DFT results

gas-phase reaction CH3C(CH2)NC(CH3)NCCH2 → CH3C(CH2)NCCH3 + CH2CN by a collision-limit estimate on r2SCAN-D4//PBE0-D3(BJ) with Lindemann falloff (remark: not checked against measurements) => log10 of an upper bound on the rate constant in s⁻¹ at 300 °C, in 100 Pa of N2 -0.6
gas-phase reaction MeCpH → cyclo[C(CH2)CH2CHCHCH] + H, MeCpH: 1-methylcyclopentadiene by a collision-limit estimate on ωB97M-V//PBE0-D3(BJ) with Lindemann falloff (remark: not checked against measurements) => log10 of an upper bound on the rate constant in s⁻¹ at 300 °C, in 100 Pa of N2 -14.6
gas-phase reaction HfCpCl3 → HfCpCl2 + Cl by a collision-limit estimate on CCSD(T)//PBE0-D3(BJ) with Lindemann falloff (remark: not checked against measurements) => log10 of an upper bound on the rate constant in s⁻¹ at 300 °C, in 100 Pa of N2 -26.3
gas-phase reaction Ru(dmpd)2 → Ru(CH3C(CH2)CHC(CH2)CH2) + Hdmpd, Hdmpd: 2,4-dimethyl-1,3-pentadiene, dmpd: 2,4-dimethylpentadienyl by transition-state theory on CCSD(T)//PBE0-D3(BJ) with Lindemann falloff (remark: the same calculation in ωB97M-V missed its lab check on main-group rates; the saddle lies below the separated products) => log10 of an upper bound on the rate constant in s⁻¹ at 300 °C, in 100 Pa of N2 -16.2
gas-phase reaction Al(CH3CH(CH2)CH3)I2 → Al(CH3CHCH2)I2 + CH3 by a collision-limit estimate on ωB97M(2)//PBE0-D3(BJ) with Lindemann falloff (remark: not checked against measurements) => log10 of an upper bound on the rate constant in s⁻¹ at 300 °C, in 100 Pa of N2 -11.6
gas-phase reaction Ru(C6H6)(chd) → Ru(C6H6) + chd, chd: 1,3-cyclohexadiene by a collision-limit estimate on ωB97M(2)//PBE0-D3(BJ) with Lindemann falloff (remark: not checked against measurements; far from the other functionals; the products need a change of spin) => log10 of an upper bound on the rate constant in s⁻¹ at 300 °C, in 100 Pa of N2 -16.0
gas-phase reaction Al(N(CH3)2)2(dmap) → Al(CH3NCH2CH(CH3)O)(N(CH3)2)2 + CH3, dmap: 1-dimethylamino-2-propoxide by a collision-limit estimate on ωB97M(2)//PBE0-D3(BJ) with Lindemann falloff (remark: not checked against measurements) => log10 of an upper bound on the rate constant in s⁻¹ at 300 °C, in 100 Pa of N2 -10.6
gas-phase reaction Ni(Me-amd)2 → Ni(Me-amd)(CH3) + CH3NCNCH3, Me-amd: N,N'-dimethylacetamidinate by transition-state theory on r2SCAN-D4//PBE0-D3(BJ) with Lindemann falloff (remark: the same calculation in ωB97M-V missed its lab check on main-group rates; the saddle lies below the separated products; a ground state's spin is unsure; a bond opens before this saddle, over an unknown barrier; the products need a change of spin) => log10 of an upper bound on the rate constant in s⁻¹ at 300 °C, in 100 Pa of N2 -3.7